| formula | symmetry | case | theory | E_vac − EF [eV] |
|---|---|---|---|---|
| magnesium iridium silicide Mg2IrSi2 | P4/mbm, no. 127 | (100) face, 12.4 Å thick film | HSE06 | 4.14 |
| intermetallic V3Ga2 | P4/mbm, no. 127 | (100) face, 9.8 Å thick film | r2SCAN+SOC | 4.40 |
| NiLaSiN | P4/nmm, no. 129 | (100) face, 5.7 Å thick film | r²SCAN | 2.97 |
| HfV2P | Cmcm | (100) surface, 6.7 Å film | PBEsol | 3.69 |
| intermetallic Au4Cu2Zn3 | C2/m, no. 12 | (010) face, 5.7 Å thick film | HISS | 4.51 |
| La3Rh2In3 | C2/m | (010) surface, 9.6 Å film | HSEsol | 3.48 |
| vanadium sulfide V2S3 | R-3c, no. 167 | (11-20) face, 5.6 Å thick film | PBEsol | 5.05 |
| Nb5WMo4 | P4/mmm | (101) surface, 12.5 Å film | BEEF-vdW | 3.84 |
| intermetallic CoAg | P3m1, no. 156 | (11-20) face, 6.7 Å thick film | r²SCAN | 4.20 |
| Sr2In3Bi2 | C2/m | (100) surface, 11.2 Å film | MS1 | 3.60 |
| Ir2PdGa3 | P4/mmm | (110) surface, 6.2 Å film | PBEsol | 4.88 |
| Ni3In | P63/mmc | (10-10) surface, 4.6 Å film | PBEsol+SOC | 4.52 |
| Ti2TaNi | P4/mmm | (110) surface, 4.2 Å film | r²SCAN | 4.24 |
| intermetallic Nb2RuAl3 | - | (10-10) thin film, approximately 13 Å thick, indexed in the ordered unit cell, with Si on the outermost Al sites | HISS+SOC | 4.09 |
| CrB-type ScSi | - | (100) face, 4.0 Å thick film | r2SCAN+D3(BJ)-ATM | 4.09 |
| Zn2InSb2 | P-3m1 | (11-20) surface, 6.5 Å film | r²SCAN | 4.75 |
| intermetallic Ba4Mg5Y | P4/mmm, no. 123 | (110) face, 5.8 Å thick film | HSE06 | 2.50 |
| intermetallic ScAl2 | P63/mmc, no. 194 | (10-10) face, 4.6 Å thick film | HISS | 3.65 |
| intermetallic NbIrIn | P-62m, no. 189 | (10-10) face, 20.0 Å thick film | HSE06 | 4.39 |
| intermetallic Ir3Sn4 | - | (10-11) thin film, thickness ≈ 7 Å, Si substituted for the outermost Sn | HSE06 | 5.05 |
| intermetallic ScZrPtPd | F-43m, no. 216 | (110) face, 4.6 Å thick film | WC | 3.17 |
| palladium tin silicide Pd6Sn2Si | - | (10-10) thin film, approximately 12 Å thick, indexed in the ordered unit cell, with Ag on the outermost Pd sites | HSE06 | 4.38 |
| scandium germanide ScGe3 | Cmcm, no. 63 | (001) face, 5.7 Å thick film | r2SCAN+SOC | 4.31 |
| Ba2PtNi | R3m | (11-20) surface, 8.6 Å film | LDA | 1.90 |